Relaxed structures from a DFT study of acetic acid adsorbed on Ge(110), with one H on each top Ge atom

They can include metastable forms and reference structures, such as a clean host or a free molecule. Learned potentials proposed many of the starting structures, and made any amorphous part.

A slab (C2Ge60H28O2), relaxed in r2SCAN+rVV10 with the first 24 atoms held:
92
Lattice="11.9997 0 0 0 11.3135 0 0 0 31" pbc="T T F"
H 2 0.518 5
H 6 0.518 5
H 10 0.518 5
H 0 3.724 5
H 4 3.724 5
H 8 3.724 5
H 2 6.175 5
H 6 6.175 5
H 10 6.175 5
H 0 9.381 5
H 4 9.381 5
H 8 9.381 5
Ge 2 1.414 6.253
Ge 6 1.414 6.253
Ge 10 1.414 6.253
Ge 0 2.828 6.253
Ge 4 2.828 6.253
Ge 8 2.828 6.253
Ge 2 7.071 6.253
Ge 6 7.071 6.253
Ge 10 7.071 6.253
Ge 0 8.485 6.253
Ge 4 8.485 6.253
Ge 8 8.485 6.253
Ge 1.999 0 8.233
Ge 6 -0.001 8.233
Ge 10 0 8.233
Ge -0.001 4.242 8.234
Ge 3.999 4.242 8.233
Ge 8 4.242 8.233
Ge 1.999 5.655 8.234
Ge 5.999 5.654 8.229
Ge 10 5.656 8.233
Ge 0 9.9 8.233
Ge 3.999 9.901 8.232
Ge 8 9.901 8.231
Ge 1.998 1.413 10.226
Ge 6.001 1.412 10.227
Ge 9.998 1.411 10.228
Ge 3.999 2.827 10.226
Ge 8 2.829 10.227
Ge 11.998 2.829 10.227
Ge 1.999 7.07 10.226
Ge 5.999 7.072 10.215
Ge 9.999 7.07 10.225
Ge 3.998 8.486 10.224
Ge 8 8.485 10.22
Ge 11.999 8.486 10.226
Ge 4 4.245 12.217
Ge 8.001 4.247 12.218
Ge 11.996 4.245 12.22
Ge 1.999 5.657 12.22
Ge 6 5.659 12.204
Ge 9.999 5.665 12.224
Ge 3.998 9.899 12.218
Ge 7.998 9.888 12.22
Ge 11.997 9.897 12.223
Ge 1.997 11.312 12.219
Ge 6.001 11.308 12.219
Ge 9.995 11.309 12.222
Ge 1.998 1.431 14.19
Ge 6.002 1.43 14.188
Ge 9.996 1.431 14.191
Ge 4 2.813 14.188
Ge 7.999 2.82 14.193
Ge 11.997 2.814 14.191
Ge 1.998 7.088 14.193
Ge 5.989 7.08 14.179
Ge 10.006 7.072 14.215
Ge 8.004 8.448 14.192
Ge 3.997 8.472 14.192
Ge 11.996 8.469 14.197
H 2.001 0.536 15.444
H 6.001 0.536 15.446
H 9.994 0.537 15.447
H 4.003 3.708 15.444
H 7.995 3.717 15.447
H 11.998 3.708 15.446
H 5.971 6.143 15.4
H 2.003 6.19 15.446
H 0.004 9.369 15.447
H 4.006 9.368 15.444
H 7.996 9.394 15.417
H 10.014 6.165 15.452
H 6.863 8.904 17.047
O 8.054 6.987 17.362
O 6.266 8.33 17.554
C 6.927 7.167 17.753
H 5.166 5.992 17.927
C 6.083 6.177 18.49
H 6.634 5.251 18.623
H 5.79 6.586 19.457

A slab (C2Ge60H28O2), relaxed in r2SCAN+rVV10 with the first 24 atoms held:
92
Lattice="11.9997 0 0 0 11.3135 0 0 0 31" pbc="T T F"
H 2 0.518 5
H 6 0.518 5
H 10 0.518 5
H 0 3.724 5
H 4 3.724 5
H 8 3.724 5
H 2 6.175 5
H 6 6.175 5
H 10 6.175 5
H 0 9.381 5
H 4 9.381 5
H 8 9.381 5
Ge 2 1.414 6.253
Ge 6 1.414 6.253
Ge 10 1.414 6.253
Ge 0 2.828 6.253
Ge 4 2.828 6.253
Ge 8 2.828 6.253
Ge 2 7.071 6.253
Ge 6 7.071 6.253
Ge 10 7.071 6.253
Ge 0 8.485 6.253
Ge 4 8.485 6.253
Ge 8 8.485 6.253
Ge 10 -0.001 8.233
Ge 0 4.243 8.233
Ge 3.999 4.244 8.232
Ge 8.001 4.245 8.231
Ge 2 5.656 8.233
Ge 6 5.656 8.233
Ge 10.001 5.656 8.233
Ge 0 9.899 8.234
Ge 4 9.899 8.233
Ge 8.001 9.899 8.233
Ge 2 11.312 8.234
Ge 6 11.311 8.229
Ge 2 1.414 10.226
Ge 6 1.415 10.215
Ge 10 1.413 10.225
Ge 0 2.83 10.226
Ge 3.999 2.83 10.224
Ge 8.001 2.829 10.221
Ge 1.999 7.07 10.226
Ge 6.002 7.069 10.227
Ge 9.999 7.068 10.228
Ge -0.001 8.486 10.227
Ge 4 8.484 10.226
Ge 8.001 8.486 10.227
Ge 2 0 12.22
Ge 6.001 0.002 12.204
Ge 10.001 0.008 12.223
Ge 3.999 4.242 12.219
Ge 8 4.231 12.222
Ge 11.999 4.241 12.223
Ge 1.999 5.655 12.219
Ge 6.003 5.651 12.22
Ge 9.997 5.652 12.222
Ge 4.001 9.902 12.217
Ge 8.003 9.904 12.218
Ge 11.998 9.902 12.219
Ge 1.999 1.431 14.193
Ge 5.991 1.423 14.179
Ge 10.009 1.414 14.215
Ge 3.999 2.815 14.192
Ge 8.006 2.791 14.193
Ge 11.997 2.812 14.196
Ge 2 7.088 14.19
Ge 6.004 7.087 14.188
Ge 9.997 7.088 14.191
Ge -0.001 8.471 14.191
Ge 4.002 8.47 14.188
Ge 8 8.478 14.193
H 2.004 0.533 15.446
H 5.972 0.485 15.399
H 0.005 3.712 15.447
H 4.009 3.71 15.445
H 7.998 3.735 15.418
H 2.002 6.193 15.445
H 6.002 6.193 15.446
H 9.996 6.194 15.447
H -0.001 9.366 15.446
H 4.005 9.365 15.444
H 7.997 9.375 15.446
H 10.019 0.506 15.451
H 6.881 3.233 17.067
O 8.079 1.316 17.352
O 6.287 2.65 17.567
C 6.952 1.486 17.747
H 5.178 0.329 17.935
C 6.114 0.483 18.473
H 6.657 10.861 18.562
H 5.858 0.865 19.462

A slab (C2Ge60H28O2), relaxed in r2SCAN+rVV10 with the first 24 atoms held:
92
Lattice="11.9997 0 0 0 11.3135 0 0 0 31" pbc="T T F"
H 2 0.518 5
H 6 0.518 5
H 10 0.518 5
H 0 3.724 5
H 4 3.724 5
H 8 3.724 5
H 2 6.175 5
H 6 6.175 5
H 10 6.175 5
H 0 9.381 5
H 4 9.381 5
H 8 9.381 5
Ge 2 1.414 6.253
Ge 6 1.414 6.253
Ge 10 1.414 6.253
Ge 0 2.828 6.253
Ge 4 2.828 6.253
Ge 8 2.828 6.253
Ge 2 7.071 6.253
Ge 6 7.071 6.253
Ge 10 7.071 6.253
Ge 0 8.485 6.253
Ge 4 8.485 6.253
Ge 8 8.485 6.253
Ge 2 -0.001 8.233
Ge 0 4.243 8.234
Ge 4 4.243 8.233
Ge 8 4.245 8.23
Ge 2 5.656 8.233
Ge 5.999 5.656 8.233
Ge 10 5.657 8.233
Ge 0 9.899 8.233
Ge 3.999 9.899 8.233
Ge 8 9.899 8.233
Ge 6 11.311 8.23
Ge 10 11.311 8.233
Ge 2 1.412 10.226
Ge 5.999 1.414 10.218
Ge 10 1.413 10.224
Ge 0 2.829 10.226
Ge 4 2.829 10.225
Ge 8 2.827 10.218
Ge 2.001 7.069 10.227
Ge 5.999 7.069 10.227
Ge 10 7.07 10.227
Ge 0.001 8.485 10.226
Ge 4 8.486 10.227
Ge 7.998 8.486 10.227
Ge 2.002 0.001 12.222
Ge 6 0.01 12.216
Ge 0 4.242 12.221
Ge 4 4.233 12.225
Ge 7.998 4.238 12.21
Ge 2.002 5.653 12.22
Ge 5.997 5.652 12.219
Ge 9.998 5.653 12.218
Ge 0.002 9.9 12.219
Ge 4.003 9.903 12.22
Ge 7.997 9.903 12.218
Ge 10.001 11.312 12.217
Ge 2.002 1.429 14.197
Ge 5.994 1.446 14.188
Ge 10.003 1.424 14.191
Ge 0 2.81 14.193
Ge 3.992 2.825 14.215
Ge 8.009 2.814 14.185
Ge 2.001 7.085 14.191
Ge 6 7.079 14.193
Ge 9.998 7.087 14.189
Ge 0.001 8.469 14.19
Ge 4.002 8.468 14.191
Ge 7.996 8.469 14.188
H 1.994 0.529 15.447
H 5.993 0.49 15.405
H 9.996 0.527 15.444
H 8.024 3.741 15.415
H 11.994 3.708 15.446
H 2.001 6.191 15.446
H 6.003 6.183 15.447
H 9.995 6.192 15.445
H 4.004 9.362 15.446
H 7.997 9.364 15.445
H 11.998 9.364 15.444
H 3.988 3.731 15.453
H 7.089 0.928 16.985
O 5.935 2.858 17.363
O 7.678 1.455 17.551
C 7.039 2.623 17.787
H 8.788 3.796 18.05
C 7.882 3.55 18.606
H 7.324 4.454 18.827
H 8.194 3.057 19.527

A slab (C2Ge60H28O2), relaxed in r2SCAN+rVV10 with the first 24 atoms held:
92
Lattice="11.9997 0 0 0 11.3135 0 0 0 31" pbc="T T F"
H 2 0.518 5
H 6 0.518 5
H 10 0.518 5
H 0 3.724 5
H 4 3.724 5
H 8 3.724 5
H 2 6.175 5
H 6 6.175 5
H 10 6.175 5
H 0 9.381 5
H 4 9.381 5
H 8 9.381 5
Ge 2 1.414 6.253
Ge 6 1.414 6.253
Ge 10 1.414 6.253
Ge 0 2.828 6.253
Ge 4 2.828 6.253
Ge 8 2.828 6.253
Ge 2 7.071 6.253
Ge 6 7.071 6.253
Ge 10 7.071 6.253
Ge 0 8.485 6.253
Ge 4 8.485 6.253
Ge 8 8.485 6.253
Ge 2.001 0 8.234
Ge 6 -0.001 8.232
Ge 9.999 0 8.234
Ge 0 4.243 8.233
Ge 4 4.243 8.233
Ge 7.999 4.243 8.233
Ge 2 5.655 8.232
Ge 6 5.656 8.234
Ge 10 5.655 8.232
Ge 0 9.901 8.234
Ge 4 9.9 8.231
Ge 8 9.9 8.231
Ge 2.002 1.415 10.226
Ge 6 1.413 10.224
Ge 9.998 1.416 10.226
Ge 0 2.828 10.225
Ge 4.002 2.833 10.229
Ge 7.997 2.833 10.229
Ge 2 7.068 10.225
Ge 6 7.068 10.229
Ge 10 7.068 10.225
Ge 0 8.484 10.225
Ge 4 8.483 10.218
Ge 7.999 8.483 10.22
Ge 0 4.24 12.219
Ge 7.992 4.249 12.224
Ge 4.007 4.25 12.223
Ge 2 5.654 12.219
Ge 6 5.679 12.242
Ge 9.999 5.652 12.218
Ge 0 9.9 12.217
Ge 3.999 9.891 12.211
Ge 8 9.895 12.211
Ge 2.002 11.309 12.215
Ge 5.998 11.307 12.212
Ge 9.998 11.311 12.217
Ge 2.002 1.426 14.187
Ge 5.999 1.423 14.183
Ge 9.997 1.427 14.189
Ge 0 2.808 14.191
Ge 4.002 2.812 14.19
Ge 7.997 2.812 14.192
Ge 2.001 7.085 14.189
Ge 5.995 7.102 14.234
Ge 10.002 7.083 14.187
Ge 0.001 8.468 14.187
Ge 3.992 8.478 14.193
Ge 8.005 8.469 14.186
H 2.006 0.53 15.444
H 6.004 0.523 15.434
H 9.995 0.531 15.445
H 0.001 3.703 15.445
H 4.004 3.7 15.449
H 1.999 6.191 15.444
H 10.001 6.19 15.443
H 3.942 9.41 15.415
H 8.057 9.404 15.412
H 11.998 9.363 15.443
H 7.993 3.7 15.45
H 5.999 6.186 15.466
O 5.913 8.573 17.281
H 4.413 11.218 17.403
H 7.703 9.962 17.479
C 5.863 9.703 17.701
O 6.961 10.48 17.826
C 4.626 10.428 18.127
H 3.789 9.738 18.166
H 4.779 10.909 19.093
